First-principles data

- Ge, complex of a B substitutional and a S substitutional, at the measured lattice, charge 0, spin 1/2, about Cs symmetry, nucleus: Ge with 4 Ge at 2.42 to 2.44 Å, 2.42 Å from the atom with the most spin: DFT-HSE06 (remark: rough, as it's sensitive to the k-mesh; the isotropic part lacks core polarization) ⁷³Ge A-tensor principal component with the smallest absolute value -2.27 MHz, ⁷³Ge hyperfine principal value A2 (ordered by magnitude) -3.15 MHz, principal ⁷³Ge HFCC of greatest magnitude -8.50 MHz
- zinc-blende SiGe (F-43m), S on Si's site, an ordered alloy, charge +1, spin 1/2, about Td symmetry, nucleus: Ge with 4 Si at 2.40 Å, 7.75 Å from the atom with the most spin, mean of 12 alike: DFT-HSE06 (remark: the isotropic part lacks core polarization) ⁷³Ge A-tensor principal component with the smallest absolute value -1.85 MHz, ⁷³Ge hyperfine principal value A2 (ordered by magnitude) -1.99 MHz, principal ⁷³Ge HFCC of greatest magnitude -2.23 MHz
- alpha-Al2O3 (R-3c), F on O's site next to Ge on Al's site, charge +1, spin 1/2, about C1 symmetry, nucleus: Ge with 5 O at 1.88 to 2.13 Å, part of the defect and with the most spin: DFT-HSE06 (remark: this charge is never the stable one; the isotropic part lacks core polarization) ⁷³Ge A-tensor principal component with the smallest absolute value -1249 MHz, ⁷³Ge hyperfine principal value A2 (ordered by magnitude) -1249 MHz, principal ⁷³Ge HFCC of greatest magnitude -1286 MHz
- rutile GeO2 (P42/mnm), vanadium (V, which isn't a vacancy) on Ge's site, charge -1, spin 1, about D2h symmetry, nucleus: Ge with 6 O at 1.85 to 1.93 Å, 3.42 Å from the atom with the most spin, mean of 4 alike: DFT-HSE06 (remark: the isotropic part lacks core polarization) ⁷³Ge A-tensor principal component with the smallest absolute value -3.01 MHz, ⁷³Ge hyperfine principal value A2 (ordered by magnitude) -3.02 MHz, principal ⁷³Ge HFCC of greatest magnitude -3.38 MHz